PET-OMat-S (machine-learned potential) gives Cu$_5$NiSn$_3$Sb$_3$ [R3] a G$_{VRH}$ of 27.03 GPa, a VRH Young's modulus of 72.70 GPa, a Γ-point frequency of the computational cell's topmost phonon branch of 219.8 cm⁻¹, a mixing energy relative to Ni$_2$SnSb and Cu$_2$SnSb in the P$\bar{6}$m2 structure of -1.832 meV atom⁻¹, a VRH Poisson's ratio of 0.345 and a longitudinal sound velocity v$_l$ (polycrystalline) of 3.792 km/s.